- Pd2ZnIn (Fm-3m), neutral Pd vacancy, 32-atom cell: PBEsol density of states within about 0.4 eV of the Fermi level 0.328 states/eV per atom
- Mg7Sb (P-6m2, no. 187), neutral Mg-on-Sb antisite, 48-atom supercell: r2SCAN+D3(BJ) (remark: doubtful) density of states within about 0.4 eV of the Fermi level 0.398 states/eV per atom
- ZrAgCu (P-6m2, no. 187), neutral interstitial C, 36-atom supercell: PBEsol density of states within about 0.4 eV of the Fermi level 0.582 states/eV per atom
- MgPd4Zn2Ga (P4/mmm, no. 123): vdW-DF-C09 density of states within about 0.4 eV of the Fermi level 0.312 states/eV per atom